DFT-PBE predicts that rhombohedral In4NP3 [No. 160] (-2% uniaxial strain along [1-100]) has an E_strain of 2.220 meV atom⁻¹ and a uniaxial stress (tension positive) of -1.544 GPa.